compound	symmetry	system	method	remark	result
gas-phase protolysis Pt(CH3)2(cod) + N2H4 → Pt(NH2NH)(CH3)(cod) + CH4	-	cod: 1,5-cyclooctadiene	ωB97M-V//ωB97X-D3(BJ)	this method missed its lab check on activation energies	enthalpic barrier at 298 K from infinitely separated reactants along the singlet reaction path 147.4 kJ/mol
CH₃CH(CH₂)O/C54-TiSi₂(131) (Si/Ti-terminated, axis convention a < b < c)	-	-	rev-vdW-DF2	-	q_ads (Bader) -1.19 e; ΔΦ (after minus before adsorption) at one adsorbate per 1.11 nm² -0.24 eV; highest-frequency harmonic mode of the adsorbate 3024 cm-1
Ge	Fd-3m	C on Ge's site at the 90° Shockley partial, Burgers vector 1/6⟨112⟩, line along ⟨110⟩, glide plane (111), core structure: glide set, with the double-period reconstruction, one defect per 16.1 Å of line	r2SCAN meta-GGA	-	nearest-neighbor distance of C at the dislocation core, charge state 0 2.05 Å; Loewdin partial charge of the carbon atom at the dislocation core, for overall defect charge 0 -0.64 e; distance of the lowest-energy site from the dislocation core centre, charge state 0 4.4 Å; ΔV/V (Voronoi) of its most favorable site in the clean core (q = 0) -5.8 %
dissociation step N₂H₄(ad) → 2 NH₂(ad) on Rh(111) initially covered with 1.3 × 10¹⁴ acac per cm²	-	1.57 nm² cell, acac: acetylacetonate	rev-vdW-DF2	not checked against measurements	ΔEr (each adsorbed species calculated separately) -1.12 eV
gas-phase reaction TiBr3 → TiBr2 + Br	-	-	PBE0-D3(BJ)	not checked against measurements	ΔH_rxn at 298 K 362.9 kJ/mol; ΔS_rxn (298 K, 1 bar) 132 J/(mol K)
baddeleyite-type HfO₂	-	Ag at the Hf position, charge -1	r2SCAN meta-GGA	such values missed their lab check	initial-state O 1s core-level binding energy shift relative to the pristine crystal for an atom 3.1 Å from the defect center -0.07 eV; initial-state O 1s core-level binding energy shift relative to the pristine crystal for an atom 3.2 Å from the defect center -0.11 eV
Co(CO)₃(NO)/Si-terminated CoSi₂(111) with an O precoverage of 2.7 nm⁻²	-	1.12 nm² cell	rev-vdW-DF2	this method missed its lab check on clean surfaces; the surface itself rearranges	surface binding energy of the adsorbate, Eb (negative if bound) -0.51 eV; adsorption energy difference from the bare surface (positive if weaker) -0.12 eV
CH₃C(CH)N on Si-terminated Mo₃Si(110)	-	-	RPBE//rev-vdW-DF2	the same calculation in rev-vdW-DF2 missed its lab check	E_form (ref. CH₄(g), NH₃(g), H₂(g)) 3.69 eV
HfZrO₄	Pc	Ti at the Hf position, an ordered alloy, in its lowest form at each charge	HSE06 hybrid DFT	not checked against measurements	ΔEf (q = 0) at a hydrostatic volume change ΔV/V0 = -1.5% -85 meV; ΔEf (q = 0) at a hydrostatic volume change ΔV/V0 = +1.5% 56 meV; ΔE_form (-2% biaxial strain, (001) plane, q = 0) -202 meV; ΔE_form (+2% biaxial strain, (001) plane, q = 0) 32 meV; ΔE^f (q = 0, σ ∥ [100], ε = -1%) -9 meV; ΔE^f (q = 0, σ ∥ [100], ε = +1%) -9 meV
amorphous indium gallium oxide with an atomic In:Ga ratio of 2:1	-	random atom, defect-free	r2SCAN ΔSCF	not checked against measurements; a learned potential made the glass	mean O 1s binding-energy shift of the 3 sites coordinated by 2 In and 1 Ga, referenced to the mean for O in the defect-free film -0.31 eV; mean O 1s binding-energy shift of the 6 sites coordinated by 2 In and 2 Ga, referenced to the mean for O in the defect-free film 0.61 eV; mean O 1s binding energy of the 3 sites bound to 4 In minus that of all O atoms in the defect-free film -0.35 eV
amorphous In-Zn oxide (In:Zn = 1:3)	-	Zn atom (bonded to 4 O; 3.81 Å from the defect) at an O vacancy holding one H (charge +1; as H on metal; the missing O was bonded to 1 In and 3 Zn; nearest metals Zn at 1.9 Å, In at 2.1 Å, Zn at 2.3 Å, Zn at 2.8 Å and Zn at 3.2 Å)	r2SCAN meta-GGA	not checked against measurements; a learned potential made the glass; without the cell's charged background, about 0.2 eV higher per unit of positive charge; with the core hole its sign may differ	initial-state Zn 1s core-level shift (CLS) from the mean Zn binding energy in the defect-free film 0.70 eV; change in the atom's initial-state Zn 1s binding energy on introducing the defect 0.11 eV
O at the coincidence interface of Ru(0001) with Si-terminated 3C-SiC(111)	-	most stable site, one solute atom per 0.76 nm², matched at 4:3 surface cells, rotated by 30°, SiC strained by 1.4% and 1.4%	r2SCAN meta-GGA	an idealized interface, with no sites tried inside the SiC	smallest O-Si spacing around the O solute 1.69 Å; smallest O-Ru spacing around the O solute 1.96 Å; Bader charge of the oxygen solute -1.31 e; Hirshfeld magnetic moment of the oxygen solute 0.00 μB; site volume of the O solute from Voronoi tessellation 10.3 Å^3
the aqueous cleavage of the Ga-O bond of Ga(OH)2(H2O)-OGa(OH)2(H2O) (a cluster model of Ga2O3) by OH⁻	-	3 further explicit waters, etchant at 1 mol/L, hydrolysis	r2SCAN-D4/SMD//B3LYP-D4	this method missed its lab check; includes the metal's uptake of water; the metal may hold too few waters; forms with a further bridge, which can be much lower, were left out	G_rel of the reactant complex (RC) at 25 °C, with the infinitely separated reactants set to zero -60.2 kJ/mol; ΔGTS relative to the free reactants for Ga–O bond scission at 25 °C -34.3 kJ/mol; ΔG(separated reactants → product complex) at 25 °C -48.0 kJ/mol
rutile GeO₂	P4₂/mnm	H in an interstitial position neighboring Al at the Ge position, charge 0	r2SCAN meta-GGA	such values missed their lab check	initial-state O 1s core-level binding energy shift relative to the pristine crystal for an atom 3.4 Å from the defect center 0.09 eV; initial-state Ge 2p core-level binding energy shift relative to the pristine crystal for an atom 3.6 Å from the defect center -0.20 eV; initial-state O 1s core-level binding energy shift relative to the pristine crystal for an atom 4.6 Å from the defect center 0.25 eV
cyclo[CH(SiCl₃)CHCHCHCH](a) → cyclo[CH(SiCl₂)CHCHCHCH](a) + Cl(a) step on a NiSi₂(111) slab with Si termination	-	-	rev-vdW-DF2	this method missed its lab check	barrier height from the adsorbed reactant to the transition state 1.34 eV; transition-state level on the energy profile, with the gas-phase reactant as zero -0.15 eV
HfO₂:Yb (Pca2₁, 12.5% cation-site substitution, 3.12% of O sites vacant for charge balance)	-	stress-free, one quasi-random Hf28Yb4O62 cell	HSE06 hybrid DFT	-	⟨ε^S⟩, static relative permittivity 21.6; static dielectric tensor component ε11 at fixed strain, with 1 along the long axis a 18.6; ε22^S (static) 21.7; static k value along the polar c axis at fixed strain 24.4
gas-phase dissociation NHEt → C2H5 + NH	-	parent molecule: ethylaminyl radical	CCSD(T)//ωB97X-D3(BJ)	not checked against measurements	ΔE_diss(0 K) 3.29 eV
α-Al₂O₃	-	Fe in an interstitial position, charge 0, spin 1, about S6 symmetry, nucleus: Fe with 2 Al at 2.13 Å and 6 O at 2.13 Å, part of the defect and with the most spin	HSE06 hybrid DFT	transition-metal guests' couplings missed their lab check; the orbital term is left out, and may be large	⁵⁷Fe principal HFCC (least of the three by magnitude) -28.1 MHz; principal component of the ⁵⁷Fe hyperfine tensor (second largest in magnitude) -28.1 MHz; largest-magnitude principal value of the ⁵⁷Fe hyperfine tensor -39.5 MHz; core-electron contribution to the iron-57 contact hyperfine constant -30.7 MHz
amorphous InGaZnO4 (cooled at 3 K/ps)	-	In atom (bonded to 6 O; 3.82 Å from the defect) at an O vacancy holding two H (charge 0; as two H on metals; the missing O was bonded to 1 In, 1 Ga and 1 Zn; nearest metals Zn at 2.1 Å, In at 2.1 Å, Zn at 2.7 Å, Ga at 3.0 Å and Ga at 3.1 Å)	r2SCAN meta-GGA	not checked against measurements; a learned potential made the glass; with the core hole its sign may differ	initial-state In 1s core-level shift (CLS) from the mean In binding energy in the defect-free film 0.00 eV; change in the atom's initial-state In 1s binding energy on introducing the defect -0.09 eV
Ga-doped α-PbO₂-type TiO₂ (2 Ga_Ti + 1 V_O per 16 f.u.)	-	lowest arrangement found, stress-free, space group P1	r2SCAN+rVV10	not checked against measurements; the α-PbO2-type cell's phonons weren't tested	smallest unit-cell parameter 4.531 Å; second-largest lattice parameter 4.897 Å; largest lattice constant 5.493 Å; unit-cell volume per formula unit (V/Z) 30.46 Å^3; maximum atomic displacement from ideal positions 0.29 Å
first transition state in the aqueous cleavage of the Si-C bond of Si(OH)3-CH=CH2 (a cluster model of a low-k film, as made or after a plasma) by OH⁻	-	3 further explicit waters, etchant at 1 mol/L, associative path; at this point: Si-O forms	ωB97M-V/SMD//B3LYP-D4	-	Si-C WBO (bond to leaving group) 0.76; central Si atomic charge (IAO) 1.77 e; IAO-derived partial atomic charge on the C being displaced -0.59 e; Wiberg bond index of the forming Si–O bond 0.23
the reaction Al(CH3)3* + RhF6* → Al(CH3)3F* + RhF5* on Al/Rh-terminated RhAl(110)	-	-	r2SCAN+rVV10//rev-vdW-DF2	this method puts whole depositions too far uphill	ΔEr (each adsorbed species calculated separately) -3.64 eV
bromellite (BeO)	-	Ge at the Be position, charge +2, no free-carrier scattering, 1e20 defects/cm³	r2SCAN + T-matrix and Boltzmann transport	this method missed its lab check on dopants that give free carriers; the defect's scattering is probably a little low	average inverse phonon lifetime due to defects at 3 THz 5.5 ns⁻¹; average inverse phonon lifetime due to defects at 4 THz 38 ns⁻¹; average inverse phonon lifetime due to defects at 6 THz 360 ns⁻¹; average inverse phonon lifetime due to defects at 8 THz 110 ns⁻¹; average inverse phonon lifetime due to defects at 12 THz 91 ns⁻¹; average inverse phonon lifetime due to defects at 16 THz 180 ns⁻¹
HiPr-amd adsorbed on Co/Si-terminated CoSi(100)	-	HiPr-amd: N,N'-diisopropylacetamidine	detailed balance with unit sticking on rev-vdW-DF2	this method missed its lab check on binding energies	log10 of the rate constant for desorption in s⁻¹ at 200 °C 0.2; log10 of the rate constant for desorption in s⁻¹ at 300 °C 3.7; log10 of the rate constant for desorption in s⁻¹ at 400 °C 6.2
diamond cubic Si	Fd-3m	interstitial Hf, charge +1, spin 3/2, about Td symmetry, nucleus: Si with 4 Si at 2.32 to 2.35 Å, 4.84 Å from the atom with the most spin, mean of 4 alike	HSE06 hybrid DFT	-	Voronoi atomic spin population ρ 0.015 electrons; Ns↑ − Ns↓ in the atom's PAW sphere 0.003 electrons; d contribution to the site's PAW-sphere spin magnetisation 0.002 electrons
nitrided SiO2 on 4H-SiC(11-20)	-	model's 12 Si atoms bonded to three C and one N in the 4H-SiC in a stack	PBEsol on HSE06 geometries	atoms' shifts narrowly missed their lab check; one small model of the interface; the frozen core made Si's shifts 12% too large in test molecules	mean initial-state Si 2p binding-energy shift (relative to the mean line inside the 4H-SiC) 0.21 eV; lowest initial-state Si 2p binding-energy shift (relative to the mean line inside the 4H-SiC) 0.10 eV; highest initial-state Si 2p binding-energy shift (relative to the mean line inside the 4H-SiC) 0.31 eV
ZnTe	F-43m	magnesium on a zinc site at a coherent twin boundary (CTB) on (111), a rotation twin, charge 0	PBEsol on r2SCAN geometries	not checked against measurements	segregation energy at the site closest to the fault plane (negative = bound) -0.014 eV
gas-phase dissociation PO(OMe)2 → P(OMe)2 + O	-	-	B2GP-PLYP-D3(BJ)//ωB97X-D3(BJ)	not checked against measurements	ΔE_diss(0 K) 5.34 eV
N loss from CH₂C(C)N* to give CH₂CC* and N* on the Si-terminated (10-11) facet of hexagonal-phase MoSi₂	-	-	harmonic transition-state theory on RPBE//rev-vdW-DF2	-	log10(kf/s⁻¹) at 200 °C -1.9; log10(kf/s⁻¹) at 300 °C 0.8; log10(kf/s⁻¹) at 400 °C 2.7; log₁₀(k_−1/s⁻¹), reverse step, per site with θ = 1 for each reacting adsorbate, T = 300 °C 4.8
amorphous gallium zinc oxide with an atomic Ga:Zn ratio of 2:1	-	O vacancy holding one H (charge 0; as H on metal; the missing O was bonded to 2 Ga and 2 Zn; nearest metals Zn at 1.7 Å, Ga at 2.1 Å, Zn at 2.4 Å, Ga at 2.5 Å and Ga at 3.5 Å)	r2SCAN meta-GGA	not checked against measurements; a learned potential made the glass; this form is never the stable one in HSE06	rms width of the whole ESR spectrum from In, Ga and H hyperfine coupling 72.7 mT; RMS field spread σB of the whole In, Ga and H EPR hyperfine pattern about its center of gravity (largest single-nucleus contribution excluded) 34.7 mT; spin PR (fraction of the ~170-atom supercell) 0.047
polar orthorhombic (space group No. 29) ZrO₂ co-substituted with Al (3.12% of cation sites) and Gd (3.12% of cation sites) plus compensating O-site vacancies (1.56% of O sites)	-	stress-free, one quasi-random Zr30AlGdO63 cell, uniform polarization reversal with oxygen crossing the cation planes, through Pbcm	r2SCAN+rVV10	not checked against measurements	ferroelectric switching barrier 115.7 meV per formula unit; energy of the polarization-reversed state with respect to the starting state, for a fixed dopant arrangement -0.3 meV per formula unit; Psp (half the switching charge along c) 69.9 μC/cm2
wurtzite ZnO	-	Cu at the Zn position, charge +1, spin 1, about C1 symmetry, nucleus: Cu with 4 O at 1.88 to 1.91 Å, part of the defect and with the most spin	PBEsol on HSE06 geometries	-	Voronoi atomic spin population ρ 0.787 electrons